DD-PBE0 on HSE06 geometries predicts that C at the O position paired with La at the Hf position in monoclinic hafnium(IV) oxide (space group #14) (charge +2, spin 1/2, on the O site with 3 Hf at a mean 2.08 Å, about C1 symmetry, nucleus: O with 1 C at 1.40 Å and 3 Hf at 2.22 to 2.39 Å, 1.4 Å from the atom with the most spin) has a ¹⁷O isotropic hyperfine coupling constant of -16.8 MHz, an A_dip(¹⁷O) (A∥ = A_iso + 2A_dip) of -18.7 MHz, a quadrupolar coupling constant χ of oxygen-17 of -6.77 MHz and a site spin magnetisation (Voronoi-cell integration) of 0.104 electrons. r2SCAN on HSE06 geometries predicts that Ge at the Al position paired with Zr at the Al position in corundum (aluminum(III) oxide) (charge -1, spin 1/2, about C3 symmetry, nucleus: O with 4 Al at 1.86 to 1.98 Å, 3.03 Å from the atom with the most spin, mean of 3 alike) (remark: in a test radical the isotropic part was over 25% off the all-electron value) has a ¹⁷O isotropic hyperfine coupling constant of -19.4 MHz and an A_dip(¹⁷O) (A∥ = A_iso + 2A_dip) of -2.50 MHz. PBEsol on HSE06 geometries predicts that C at the O position paired with Mg at the Zr position in monoclinic zirconium(IV) oxide (charge -1, spin 1/2, on the O site with 3 Zr at a mean 2.09 Å, about C1 symmetry, nucleus: O with 1 C at 1.40 Å, 1 Mg at 2.05 Å and 2 Zr at 2.12 to 2.53 Å, 1.4 Å from the atom with the most spin) (remark: this charge is never the stable one) has a ¹⁷O isotropic hyperfine coupling constant of -5.58 MHz, an A_dip(¹⁷O) (A∥ = A_iso + 2A_dip) of -22.5 MHz, a quadrupolar coupling constant χ of oxygen-17 of -5.78 MHz and a site spin magnetisation (Voronoi-cell integration) of 0.138 electrons. r2SCAN on HSE06 geometries predicts that Ta at the Hf position paired with an O monovacancy in ordered Hf0.5Zr0.5O2 (space group #7) (polar orthorhombic phase, Hf and Zr in alternate (001) planes, charge 0, spin 1/2, on the O site with 2 Hf and 2 Zr at a mean 2.19 Å, about C1 symmetry, nucleus: O with 1 Hf at 2.14 Å, 2 Zr at 2.15 to 2.21 Å and 1 Ta at 2.18 Å, 2.18 Å from the atom with the most spin) (remark: in a test radical the isotropic part was over 25% off the all-electron value) has a ¹⁷O isotropic hyperfine coupling constant of -2.44 MHz and an A_dip(¹⁷O) (A∥ = A_iso + 2A_dip) of -2.65 MHz.